crystal, system, method, remark, excess s-electron population in the atomic sphere over that of the same atom in the absence of the defect
amorphous indium-gallium oxide (1:5 In:Ga), "Ga atom (with a share of the trapped electrons; neighbours O at 1.88, 1.96, 2.02 and 2.06 Å; nearest metal Ga at 2.63 Å; 1.71 Å from the defect) at an O vacancy (charge 0; the missing O was bonded to 3 Ga; nearest metals Ga at 1.5 Å, Ga at 1.7 Å, Ga at 1.9 Å, Ga at 3.6 Å and Ga at 3.6 Å)", r2SCAN, a learned potential made the glass, 0.07